First-principles data

Task: estimate the HSEsol result for trigonal Ge2SbGaSe5 [P3m1, #156].
Answer: theoretical VBM–CBM gap 0.39 eV